Calculated properties

HSE gives Ta substituting for Ga in rock salt GaN [Fm-3m] (1 out of 27) a theoretical largest E_g near the Fermi energy of 1.874 eV and a theoretical occupied-unoccupied gap of 0.000 eV. Measurements on undoped GaN (P63mc) find a band gap of 3.4 eV (bulk).
DD-RSH-CAM gives Al substituting for Mn (9-fold site) in Ca2Mn2O2SSe [P1] (1 out of 8) a theoretical largest E_g near the Fermi energy of 2.098 eV, a theoretical occupied-unoccupied gap of 1.085 eV, a net spin magnetisation per cell of 4 μ_B and a largest on-site spin moment of 4.308 μ_B.
rVV10 gives Ni substituting for Hf in HfS3 [P2_1/m] (1 out of 8) a theoretical largest E_g near the Fermi energy of 0.638 eV and a theoretical occupied-unoccupied gap of 0.309 eV. Measurements on undoped HfS3 (ZrSe3 type, P21/m) find an optical gap of 1.95 eV (diffuse reflectance spectroscopy).
HSE gives ordered In0.6Ga0.4Sb [F222] a theoretical largest E_g near the Fermi energy of 0.299 eV and a theoretical occupied-unoccupied gap of 0.299 eV.